When neutral V(Pt) in Mg2PdPt [Cmmm, orthorhombic] (32 atoms per supercell) is calculated with PBEsol, the DOS within ~0.4 eV of EF is 0.265 states/eV per atom. When Ni(Cu) in Ba2Cd2Cu2S5 [C2/m, monoclinic] (substitution level 1/6) is calculated with optB88-vdW (remark: doubtful: it includes the strain energy of another functional's geometry), the substitutional energy is 0.56 eV.